At the MACE-MPA-0 (machine-learned potential) level, TiPdNiAl (F-43m) shows a Poisson's ratio (Voigt–Reuss–Hill average) of 0.410.

According to mBJ, Cu2AlGaS4 (I-4) ((1,1) superlattice) has a median energy of optical transitions of 6.807 eV.